DFT results

| crystal | symmetry | case | theory | result |
|---|---|---|---|---|
| β-Y2Si2O7(010) | - | Y termination above 2 O | r²SCAN | occupied surface-state energy referenced to the valence band top 0.32 eV; energy separation of unfilled surface states below the conduction-band bottom 0.78 eV; isotropic surface stress f (tensile positive) 0.7 N/m |
| Pt2SrS4(100) | P2_1/m, #11 | Sr termination above 2 S and, on the other side, S termination above S and 2 Pt | r²SCAN | average surface energy of the two slab faces 0.83 J/m2; occupied surface-state energy referenced to the valence band top 0.38 eV; energy separation of unfilled surface states below the conduction-band bottom 0.42 eV; average isotropic surface stress (positive = tensile) 0.3 N/m |